Computed values

compound; system; method; remark; result
a-In-Zn-O (cation ratio In:Zn = 1:5); "O atom (bonded to 2 In and 1 Zn; to 3 In and 1 Zn without the defect; 2.39 Å from the defect) at an O vacancy (charge +2; the missing O was bonded to 3 In and 1 Zn; nearest metals In at 2.3 Å, In at 2.4 Å, In at 2.7 Å, Zn at 2.8 Å and Zn at 3.2 Å)"; r²SCAN; "not checked against measurements; a learned potential made the glass; without the cell's charged background, about 0.2 eV higher per unit of positive charge; with the core hole its sign may differ"; "initial-state contribution to the O 1s binding energy shift from the average over O atoms in the defect-free film 0.51 eV; ΔE_B(O 1s, initial state) with respect to the same site in the defect-free cell 0.56 eV"
a-In-Ga-O (cation ratio In:Ga = 3:1); O atom (neighbours Ga at 1.85 Å (which has 5 O), In at 2.11 Å (6 O), In at 2.21 Å (7 O), In at 2.26 Å (5 O)), defect-free, melt-quenched sample 8, broadened by 1 eV, energy scale aligned to the experimental peak of ZnO; r2SCAN with a full core hole; "such values missed their lab check; a learned potential made the glass"; "X-ray absorption onset E_onset at the O K edge (0.25 Mb criterion) 532.42 eV; intensity-weighted mean energy of the O K-edge absorption (528–548 eV) 538.48 eV; O K-edge NEXAFS peak position (1st of 3) 534.2 eV; O K-edge absorption peak energy (2nd of 3 peaks) 537.7 eV; O K-edge XANES peak position (peak 3 of 3) 540.9 eV"